crystal & case & theory & result \\
\hline
adsorbate-free 4H-SiC(112̄0) & etch step SF6(g) → 4 F (each on 1 Si) + SF2 (on 1 C) (SF6 breaking its S-F bond), 1.07 nm² cell & r2SCAN+rVV10 & Bader charge on the reacting S atom in the transition state 3.81 e; Bader charge on the reacting F atom in the transition state -0.71 e \\
WS₂ monolayer & etch step O3(g) → O (on 1 S) + O2 (near the surface, with no covalent bond to it) (O3 breaking its O-O bond), 1.39 nm² cell & r2SCAN+rVV10 & Bader charge on the reacting S atom in the transition state -0.37 e \\